With DFT (PBEsol), we obtain for a Cd substitutional on Al in Al2AuAgO4 (P-6m2, no. 187) (substitution level 1/8) (remark: doubtful: two programs disagree under PBEsol) a ΔE_sub of 6.91 eV.
With HSE06 hybrid DFT, we obtain for Hf substituting for Nb in NbVSb4 (Cm) (1 in 6) a ΔE_sub of -0.13 eV.
With MACE-MPA-0 (machine-learned potential), we obtain for Sc substituting for Ru in layered perovskite Sr2RuO4 (I4/mmm) (1 in 5) a ΔE_sub of -6.77 eV.
With optB88-vdW, we obtain for a Zn substitutional on In in In3Hf10Sb3 (P-62m, no. 189) (substitution level 1/6) (remark: doubtful: it includes the strain energy of another functional's geometry) a ΔE_sub of -0.22 eV.
With PET-OMat-S (machine-learned potential), we obtain for Nb substituting for V in D022 VPd3 (I4/mmm) (1 in 8) a ΔE_sub of -0.59 eV.
Calculations on an Au substitutional on Hg in Cr2HgSe4 (I4_1/amd, no. 141) (substitution level 1/4) with HSE06 hybrid DFT yield a ΔE_sub of 1.03 eV.
With rVV10, we obtain for a Te substitutional on I (next to 1 Ca and 2 Sr) in ordered Sr0.5Ca0.5I2 (P2/m, no. 10) (substitution level 1/16) a ΔE_sub of 2.67 eV.
Calculations on a Cd substitutional on Zn in ilmenite-type ZnSiO3 (R-3, no. 148) (substitution level 1/8) with r²SCAN+D3(BJ)-ATM yield a ΔE_sub of 1.20 eV.
Calculations on an As substitutional on Pd in In7Pd3 (Im-3m, no. 229) (substitution level 1/12) with r2SCAN meta-GGA yield a ΔE_sub of 2.07 eV.
With r²SCAN-L, we obtain for a Pt substitutional on Ag in TaAgS3 (Cmcm, no. 63) (substitution level 1/6) (remark: doubtful: it includes the strain energy of another functional's geometry) a ΔE_sub of 1.13 eV.
Calculations on a Sn substitutional on In in ordered In0.2Al0.8P (I-4m2, no. 119) (substitution level 1/5) with SCAN+rVV10 (remark: doubtful: it includes the strain energy of another functional's geometry) yield a ΔE_sub of 1.64 eV.
Calculations on an As substitutional on Sb in Cu3Y3Sb4 (I-43d, no. 220) (substitution level 1/16) with DFT (PBEsol) yield a ΔE_sub of -0.09 eV.
Calculations on a Mo substitutional on Ta in Ta2Ca2O7 (C2/m, no. 12) (substitution level 1/6) with r²SCAN+D3(BJ)-ATM yield a ΔE_sub of 3.68 eV.
Calculations on Se substituting for Te in 1T-HfTe2 (P-3m1) (1 in 18) with r²SCAN+SOC (remark: doubtful: it includes the strain energy of another functional's geometry) yield a ΔE_sub of -0.79 eV.
With PET-MAD-S 1.6 (machine-learned potential), we obtain for a Ge substitutional on Al in AlCu2CaS4 (I-42m, no. 121) (substitution level 1/4) a ΔE_sub of 1.75 eV.
With r2SCAN meta-GGA, we obtain for a Sb substitutional on Ge in Cd2GeAs4 (Pnma, no. 62) (substitution level 1/4) (remark: doubtful) a ΔE_sub of 0.90 eV.
With vdW-DF-cx, we obtain for an Ag substitutional on Ir in Al3CoRhIr (P4mm, no. 99) (substitution level 1/4) (remark: doubtful: it includes the strain energy of another functional's geometry) a ΔE_sub of 2.27 eV.
With SevenNet-0 (machine-learned potential), we obtain for a N substitutional on O in Zr3HfO (R-3m, no. 166) (substitution level 1/7) a ΔE_sub of 1.72 eV.
Calculations on a Nb substitutional on Zr (next to 3 Si and 4 Zn) in ZnZr2Si (C2, no. 5) (substitution level 1/14) with r²SCAN+rVV10 yield a ΔE_sub of 0.70 eV.
Calculations on an I substitutional on S (site 1 of 6) in In2Na2SiS6 (Cc, no. 9) (substitution level 1/24) with r2SCAN meta-GGA yield a ΔE_sub of 1.55 eV.
With PET-OMAD-S (machine-learned potential), we obtain for a Zn substitutional on Ga in GaAu3Mg4 (P4/mmm, no. 123) (substitution level 1/4) a ΔE_sub of 0.09 eV.
With DFT-LDA, we obtain for a Bi substitutional on Hg (3-fold site) in Sn2Hg3Cs2S8 (P-1, no. 2) (substitution level 1/6) (remark: doubtful: it includes the strain energy of another functional's geometry) a ΔE_sub of 0.94 eV.
Calculations on an Au substitutional on In in corundum-type In2O3 (substitution level 1/12) with DFT (PBEsol) yield a ΔE_sub of 5.38 eV.
With DFT-LDA, we obtain for a Nb substitutional on W in W2OF8 (C2/m, no. 12) (substitution level 1/6) a ΔE_sub of -2.98 eV.
Calculations on a Sb substitutional on Se (site 2 of 2) in ordered ZnSe0.5Te0.5 (Pmm2, no. 25) (substitution level 1/6) with HSE06 hybrid DFT (remark: doubtful: it includes the strain energy of another functional's geometry) yield a ΔE_sub of 2.51 eV.
With mBEEF, we obtain for an Au substitutional on Zn in ordered Mg0.25Hg0.5Zn0.25Te (P3m1, no. 156) (substitution level 1/4) (remark: doubtful: it includes the strain energy of another functional's geometry) a ΔE_sub of 1.04 eV.
With r2SCAN meta-GGA, we obtain for an In substitutional on Sn in SnPb4S4Se (C2, no. 5) (substitution level 1/5) (remark: doubtful: the cells may differ in a second way, such as a distortion that only some of them made, so their differences needn't come from the stated change) a ΔE_sub of -0.06 eV.
With HSE06 hybrid DFT, we obtain for a Ti substitutional on Sc (site 2 of 3) in Sc5Si6 (P2/m, no. 10) (substitution level 1/20) a ΔE_sub of 0.40 eV.
Calculations on Ga substituting for Ge (site 2 of 3) in ZrNi6Ge6 (P-31m) (1 in 18) with DFT (PBEsol) yield a ΔE_sub of -0.26 eV.
Calculations on a Tl substitutional on In in InNb (I4/mmm, no. 139) (substitution level 1/12) with DFT (PBEsol) yield a ΔE_sub of 0.43 eV.
Calculations on a Cd substitutional on Zn (12-fold site) in Zn3Cu2Sc2 (C2/m, no. 12) (substitution level 1/12) with r²SCAN+rVV10 (remark: doubtful: it includes the strain energy of another functional's geometry) yield a ΔE_sub of 0.43 eV.
With r2SCAN meta-GGA, we obtain for a Pb substitutional on Sn in SnIn4Ag3 (P3m1, no. 156) (substitution level 1/4) (remark: doubtful: the cells may differ in a second way, such as a distortion that only some of them made, so their differences needn't come from the stated change) a ΔE_sub of -0.13 eV.